Within LAK on r2SCAN geometries, an In atom (bonded to 6 O; 3.53 Å from the defect) at an O vacancy (charge +2; the missing O was bonded to 3 In; nearest metals In at 2.2 Å, In at 2.4 Å, In at 2.6 Å, In at 3.0 Å and In at 3.4 Å) in am-In2O3 (remark: such values missed their lab check, which had only other elements; a learned potential made the glass) is found to have a ¹¹⁵In quadrupolar coupling constant C_Q of -175 MHz.
Within HSE06 on r2SCAN geometries, an In atom (bonded to 5 O at 2.06 to 2.21 Å) (the higher in coupling of 2 such) in amorphous oxide of In and Zn in the atomic ratio 5:1 (quenched, defect-free, sample ID 5) (remark: such values missed their lab check, which had only other elements; a learned potential made the glass) is found to have a ¹¹⁵In quadrupolar coupling constant C_Q of 233 MHz.